First-principles data

According to rigid-ion Morse (force field), monoclinic ZrO2 in P21/c (-0.5% biaxial strain in the (010) plane) has a strain energy of 0.419 meV atom⁻¹ and a mean in-plane stress (negative in compression) of -1.219 GPa.

At the PET-MAD-S 1.6 (machine-learned potential) level, Hg2SSe in P3m1 (-3.6% biaxial strain in (0001), no Poisson relaxation) shows a strain energy of 26.75 meV atom⁻¹ and a mean in-plane stress (negative in compression) of -4.571 GPa.

At the rigid-ion Morse (force field) level, tetragonal BaTiO3 in P4mm (+1.5% biaxial strain in the (001) plane) (remark: doubtful) shows a strain energy of 3.516 meV atom⁻¹ and a mean in-plane stress (negative in compression) of 2.917 GPa.

According to rev-vdW-DF2, WGeSiO6 in P2 (ε_biax = -0.8% in the (010) plane) has a strain energy of 0.723 meV atom⁻¹ and a mean in-plane stress (negative in compression) of -0.724 GPa.

According to EAM (force field), FePt2Ni in P4/mmm (uniaxial [001] strain of -2.4%) has a strain energy of 1.003 meV atom⁻¹ and a uniaxial stress σ (positive in tension) of -0.938 GPa.

According to DFT-LDA, AuI in P4_2/ncm (ε_biax = +1.5% in the (001) plane) has a strain energy of 1.659 meV atom⁻¹ and a mean in-plane stress (negative in compression) of 0.594 GPa.

According to GGA-PBEsol, SnGeSi4 in Imm2 (ε_biax = -1.5% in the (001) plane) has a strain energy of 4.560 meV atom⁻¹ and a mean in-plane stress (negative in compression) of -2.157 GPa.

At the rigid-ion Morse (force field) level, Zr2GeSiO8 in I-4 (+2% biaxial strain in the (100) plane) shows a strain energy of 10.45 meV atom⁻¹ and a mean in-plane stress (negative in compression) of 7.672 GPa.

At the PBE+D3(BJ) level, ReSSe in P-3m1 (-1% biaxial strain in the (0001) plane) (remark: doubtful) shows a strain energy of 1.878 meV atom⁻¹.

At the GGA-PBEsol level, In2PAs in R3m (ε_biax = -1.5% in the (0001) plane) shows a strain energy of 4.925 meV atom⁻¹ and a mean in-plane stress (negative in compression) of -1.976 GPa.

According to GGA-PBEsol, Na4Mg2SeS3 in Fmm2 (uniaxial [010] strain of +1.5%) has a strain energy of 0.603 meV atom⁻¹ and a uniaxial stress σ (positive in tension) of 0.608 GPa.

According to GGA-PBE, orthorhombic PbCl2 (ε_biax = +3.6% in the (010) plane) has a strain energy of 3.122 meV atom⁻¹ and a mean in-plane stress (negative in compression) of 0.548 GPa.

At the MACE-MPA-0 (machine-learned potential) level, Sn2GeSiO8 in C2 (uniaxial [100] strain of +3%) shows a strain energy of 1.311 meV atom⁻¹ and a uniaxial stress σ (positive in tension) of 0.798 GPa.

At the GGA-PBE level, TiSiO4 in Cmmm (ε_biax = -2% in the (001) plane) shows a strain energy of 10.57 meV atom⁻¹ and a mean in-plane stress (negative in compression) of -9.092 GPa.

According to PET-OMAD-S (machine-learned potential), a two-dimensional crystal of SnO (ε_biax = -0.5% in plane) (remark: doubtful: it relaxed to a cell whose proportions differ from the given one's by over 8%) has a strain energy of 0.215 meV atom⁻¹ and an average in-plane stress (tensile positive) of -0.214 N/m.

At the DFT-LDA level, PtCd2Zn in P4/mmm (uniaxial [001] strain of +2%) (remark: doubtful) shows a strain energy of 0.687 meV atom⁻¹.

At the GFN1-xTB (tight binding) level, wurtzite InN in P6_3mc (ε_biax = -2% in the (10-10) plane) shows a strain energy of 5.603 meV atom⁻¹ and a mean in-plane stress (negative in compression) of -2.610 GPa.

According to Stillinger-Weber (force field), Zn5Se4Te in I-4m2 (sheared by +1.5% between the [110] and [001] axes) has a strain energy of 0.540 meV atom⁻¹ and a σ_shear of 0.464 GPa.

At the GFN1-xTB (tight binding) level, 3C-SiC in F-43m (uniaxial [110] strain of +1.5%) shows a strain energy of 2.732 meV atom⁻¹ and a uniaxial stress σ (positive in tension) of 5.154 GPa.

According to PBE+D3(BJ), nevskite (BiSe) (ε_biax = +1% in the (0001) plane) has a strain energy of 1.357 meV atom⁻¹ and a mean in-plane stress (negative in compression) of 0.755 GPa.

At the rev-vdW-DF2 level, Ge2As2Te5 in P-3m1 (-0.8% biaxial strain in the (0001) plane) shows a strain energy of 1.016 meV atom⁻¹ and a mean in-plane stress (negative in compression) of -0.740 GPa.

At the MACE-MPA-0 (machine-learned potential) level, GeSiO4 in I-4 (-3% [100] uniaxial strain, lateral dimensions fixed) shows a strain energy of 3.214 meV atom⁻¹ and a uniaxial stress σ (positive in tension) of -2.068 GPa.

According to r2SCAN meta-GGA, SrCu2O2 in I4_1/amd (ε_biax = +1% in the (110) plane) has a strain energy of 1.220 meV atom⁻¹ and a mean in-plane stress (negative in compression) of 1.408 GPa.

At the PET-OMat-S (machine-learned potential) level, hcp Ru (+1% biaxial strain in (0001), no Poisson relaxation) shows a strain energy of 6.041 meV atom⁻¹ and a mean in-plane stress (negative in compression) of 6.800 GPa.